Calculated properties

Formula & Symmetry & Case & Theory & net magnetization [μ_B/atom] \\
\hline
MgNi3F8 & R-3m & sheet, 1 layer & rev-vdW-DF2 & 0.50 \\
CrHfP & Pnma, #62 & - & PBEsol & 0.30 \\